Computed values

crystal, system, functional, remark, greatest force pulling the departing fragment back [eV/Å], rise of the departing fragment at the greatest force [Å]
"(100) face of Si₀.₅Ge₀.₅, 2×1 reconstructed and covered with one hydrogen per dimer atom, after gaining 2.4 HF units per square nanometer", "recoil ejection of F from the surface, kick along the outward normal to the F atom, which has 1 F-Si bond to the surface and is outermost, 1.22 nm² cell at 0 K, one trajectory after a recoil of 5.374 eV, the departing fragment being the kicked atoms with any ligands that hung on them, less any that have broken away", r2SCAN molecular dynamics, "may be off, as the trajectory didn't conserve energy well", 4.36, 1.52
"fluorinated wurtzite ZnO(0001), with 5.6 bridging F per nm²", "recoil ejection of Zn from the surface, kick along the outward normal to the Zn atom, which has 3 Zn-O and 2 Zn-F bonds to the surface and lies 1.10 Å below the highest atom, 1.08 nm² cell at 0 K, one trajectory after a recoil of 5.727 eV, the departing fragment being the kicked atoms with any ligands that hung on them, less any that have broken away", r2SCAN molecular dynamics, -, 3.38, 0.84